Calculated properties

## NbAs (space group I41md), free-standing 1.25 nm diameter [100] nanowire, 24 atoms per repeat, as Nb12As12
r2SCAN meta-GGA results
fractional coordination loss 1 − ⟨Z⟩/Z$_{bulk}$ of the ideal cut (neighbors within 3.16 Å): 18 %
ratio of undercoordinated to total atoms N$_{uc}$/N$_{tot}$ for the ideal bulk truncation: 50 %

## MoP (space group No. 187), free-standing 0.48 nm diameter [2-1-10] nanowire, 4 atoms per unit cell, composition Mo$_{2}$P$_{2}$
r2SCAN meta-GGA results
fractional coordination loss 1 − ⟨Z⟩/Z$_{bulk}$ of the ideal cut (neighbors within 2.94 Å): 50 %
ratio of undercoordinated to total atoms N$_{uc}$/N$_{tot}$ for the ideal bulk truncation: 100 %

## MoSi$_{2}$ (space group No. 139), free-standing 0.56 nm diameter [100] nanowire, 6 atoms per unit cell, composition Mo$_{2}$Si$_{4}$
r2SCAN meta-GGA results
fractional coordination loss 1 − ⟨Z⟩/Z$_{bulk}$ of the ideal cut (neighbors within 3.13 Å): 47 %
ratio of undercoordinated to total atoms N$_{uc}$/N$_{tot}$ for the ideal bulk truncation: 100 %

## WC (space group No. 187), free-standing 1.09 nm diameter [2-1-10] nanowire, 26 atoms per unit cell, composition W$_{13}$C$_{13}$
r2SCAN meta-GGA results
fractional coordination loss 1 − ⟨Z⟩/Z$_{bulk}$ of the ideal cut (neighbors within 2.64 Å): 19 %
ratio of undercoordinated to total atoms N$_{uc}$/N$_{tot}$ for the ideal bulk truncation: 54 %

## Al (space group No. 225), free-standing 0.87 nm diameter [100] nanowire, 15-atom repeat unit
r2SCAN meta-GGA results
fractional coordination loss 1 − ⟨Z⟩/Z$_{bulk}$ of the ideal cut (neighbors within 3.38 Å): 32 %
ratio of undercoordinated to total atoms N$_{uc}$/N$_{tot}$ for the ideal bulk truncation: 80 %

## Co (space group No. 194), free-standing 1.05 nm diameter [0001] nanowire, 33-atom repeat unit
DFT (PBEsol) results
fractional coordination loss 1 − ⟨Z⟩/Z$_{bulk}$ of the ideal cut (neighbors within 2.92 Å): 22 %
ratio of undercoordinated to total atoms N$_{uc}$/N$_{tot}$ for the ideal bulk truncation: 70 %

## NiSi$_{2}$ (space group No. 225), free-standing 0.63 nm diameter [110] nanowire, 9 atoms per unit cell, composition Ni$_{3}$Si$_{6}$
r2SCAN meta-GGA results
fractional coordination loss 1 − ⟨Z⟩/Z$_{bulk}$ of the ideal cut (neighbors within 2.8 Å): 36 %
ratio of undercoordinated to total atoms N$_{uc}$/N$_{tot}$ for the ideal bulk truncation: 100 %

## Ag (space group Fm-3m), free-standing 1.06 nm diameter [100] nanowire, 21 atoms per repeat
r2SCAN meta-GGA results
fractional coordination loss 1 − ⟨Z⟩/Z$_{bulk}$ of the ideal cut (neighbors within 3.48 Å): 27 %
ratio of undercoordinated to total atoms N$_{uc}$/N$_{tot}$ for the ideal bulk truncation: 76 %

## TiSi (space group No. 62), free-standing 0.48 nm diameter [001] nanowire, 6 atoms per unit cell, composition Ti$_{3}$Si$_{3}$
r2SCAN meta-GGA results
fractional coordination loss 1 − ⟨Z⟩/Z$_{bulk}$ of the ideal cut (neighbors within 3.08 Å): 50 %
ratio of undercoordinated to total atoms N$_{uc}$/N$_{tot}$ for the ideal bulk truncation: 100 %

## Pt (space group No. 225), free-standing 0.44 nm diameter [100] nanowire, 4-atom repeat unit
DFT (PBEsol) results
fractional coordination loss 1 − ⟨Z⟩/Z$_{bulk}$ of the ideal cut (neighbors within 3.32 Å): 58 %
ratio of undercoordinated to total atoms N$_{uc}$/N$_{tot}$ for the ideal bulk truncation: 100 %

## Rh (space group Fm-3m), free-standing 0.8 nm diameter [111] nanowire, 24 atoms per repeat
r2SCAN meta-GGA results
fractional coordination loss 1 − ⟨Z⟩/Z$_{bulk}$ of the ideal cut (neighbors within 3.23 Å): 33 %
ratio of undercoordinated to total atoms N$_{uc}$/N$_{tot}$ for the ideal bulk truncation: 92 %

## Au (space group No. 225), free-standing 0.47 nm diameter [111] nanowire, 7-atom repeat unit
r2SCAN meta-GGA results
fractional coordination loss 1 − ⟨Z⟩/Z$_{bulk}$ of the ideal cut (neighbors within 3.5 Å): 57 %
ratio of undercoordinated to total atoms N$_{uc}$/N$_{tot}$ for the ideal bulk truncation: 100 %

## Os (space group No. 194), free-standing 0.81 nm diameter [2-1-10] nanowire, 10-atom repeat unit
r2SCAN meta-GGA results
fractional coordination loss 1 − ⟨Z⟩/Z$_{bulk}$ of the ideal cut (neighbors within 3.21 Å): 30 %
ratio of undercoordinated to total atoms N$_{uc}$/N$_{tot}$ for the ideal bulk truncation: 80 %

## Ru (space group No. 194), free-standing 0.8 nm diameter [0001] nanowire, 16-atom repeat unit
r2SCAN meta-GGA results
fractional coordination loss 1 − ⟨Z⟩/Z$_{bulk}$ of the ideal cut (neighbors within 3.17 Å): 31 %
ratio of undercoordinated to total atoms N$_{uc}$/N$_{tot}$ for the ideal bulk truncation: 88 %

## Pd$_{2}$Si (space group No. 189), free-standing 0.45 nm diameter [0001] nanowire, 4 atoms per unit cell, composition Pd$_{2}$Si$_{2}$
r2SCAN meta-GGA results
fractional coordination loss 1 − ⟨Z⟩/Z$_{bulk}$ of the ideal cut (neighbors within 3.06 Å): 61 %
ratio of undercoordinated to total atoms N$_{uc}$/N$_{tot}$ for the ideal bulk truncation: 100 %

## Ir (space group No. 225), free-standing 1 nm diameter [100] nanowire, 21-atom repeat unit
r2SCAN meta-GGA results
fractional coordination loss 1 − ⟨Z⟩/Z$_{bulk}$ of the ideal cut (neighbors within 3.27 Å): 27 %
ratio of undercoordinated to total atoms N$_{uc}$/N$_{tot}$ for the ideal bulk truncation: 76 %